First-principles data

## clean Ru(0001), C atom (bonded to H and 2 C, and to Ru of the surface; one of 4 alike) of intact adsorbed (benzene)(1,3-cyclohexadiene)ruthenium, coverage 0.99 per nm²
r²SCAN+rVV10 results
remark: partly dissociated, with a bond stretched by over 18%
bond length C-H: 1.09 Å
shortest bond length C-C: 1.44 Å
longest bond length C-C: 1.49 Å
bond length C-Ru (to the surface): 2.23 Å
height above the adsorbate-free surface's top heavy atom: 2.3 Å

## α-cristobalite SiO2(101) with 4.9 single silanols per nm², reaction Y-O-H* + SiCl4 → Y-O-SiCl3* + HCl (next cycle's ligand exchange; following O-H* + YCp3 → O-Y(C5H5)2* + CpH and then O-Y(C5H5)2* + H2O → O-Y(C5H5)(OH)* + CpH and then O-Y(C5H5)(OH)* + H2O → O-Y(OH)2* + CpH; the grafted Y is bonded to three O and one OH of the surface), 1.63 nm² cell
r²SCAN+rVV10 results
remark: a surface group had already gained or lost an atom, unlike in the equation; the starting fragment isn't quite the equation's
length of the new Si-O bond in the product: 1.57 Å